Simulation summary

the first-order saddle point on the gas-phase ligand-exchange pathway from ZrCl4 + SiH2I2 to ZrCl3I + SiH2ClI (singlet path) was studied in ωB97X-D3(BJ), where its d(Zr–Cl) of the breaking bond equals 2.59 Å, its MBO of the breaking Zr–Cl bond equals 0.53, its d(Si–I) of the breaking bond equals 2.73 Å, its MBO of the breaking Si–I bond equals 0.63, its length of the forming Zr–I bond equals 2.81 Å and its MBO of the forming Zr–I bond equals 0.73.

Within ωB97X-D3(BJ), the reactant complex of the gas-phase abstraction ZrCl4 + SiH3 → ZrCl3 + SiH3Cl (doublet) is found to have a distance between the Zr and Cl atoms whose bond is broken in the reaction of 2.33 Å, a Mayer bond order of the Zr–Cl bond broken in the reaction of 1.07, a Si-Cl bond distance (bond that forms during the reaction) of 3.31 Å and a Mayer bond order (MBO) of the Si–Cl bond created during the reaction of 0.04.

Within ωB97X-D3(BJ), the initial complex formed between ZrCl4 and CH3OH in the gas phase before protolytic cleavage to Zr(CH3O)Cl3 and HCl (singlet) is found to have a distance between the Zr and Cl atoms whose bond is broken in the reaction of 2.36 Å, a Mayer bond order of the Zr–Cl bond broken in the reaction of 0.98, a distance between the H and O atoms whose bond is broken in the reaction of 0.97 Å, a Mayer bond order of the H–O bond broken in the reaction of 0.94, a Zr-O bond distance (bond that forms during the reaction) of 2.32 Å and a Mayer bond order (MBO) of the Zr–O bond created during the reaction of 0.29.

gaseous ZrCl(NMe2)3 was studied in PBE0-D3(BJ), where its Zr-Cl internuclear separation (center-ligand) equals 2.417 Å, its Zr-N internuclear separation (center-ligand) equals 2.021 Å, its central Zr atomic charge from intrinsic atomic orbitals equals 1.32 e and its central-atom Zr charge from Bader charge analysis equals 2.36 e.

Within ωB97X-D3(BJ), gaseous ZrCl2(OH) (name: dichloro(hydroxo)zirconium) is found to have a Zr–Cl interatomic distance (central atom to ligand) of 2.353 Å, a Zr–O interatomic distance of 1.900 Å, an angle Cl-Zr-Cl of 122 deg and a θ_Cl-Zr-O of 119 deg.

Within ωB97X-D3(BJ), gaseous ZrCl3(OPh) (name: trichloro(phenoxo)zirconium) is found to have a Zr–Cl interatomic distance (central atom to ligand) of 2.333 Å, a Zr–O interatomic distance of 1.882 Å, an angle Cl-Zr-Cl of 110 deg, a smallest Cl–Zr–O bond angle of 108 deg and a maximum bond angle θ(Cl-Zr-O) of 109 deg.

Within ωB97X-D3(BJ), gaseous ZrCl(OH)⁺ (doublet, cation of: chloro(hydroxo)zirconium) is found to have a Zr–Cl interatomic distance of 2.267 Å, a Zr–O interatomic distance of 1.843 Å and a θ_Cl-Zr-O of 113 deg.

Within PBE0-D3(BJ), gaseous ZrCl4(NMe3) is found to have a Zr-Cl internuclear separation (center-ligand) of 2.354 Å, a Zr-N internuclear separation (center-ligand) of 2.501 Å, a central Zr atomic charge from intrinsic atomic orbitals of 1.28 e and a central-atom Zr charge from Bader charge analysis of 2.41 e.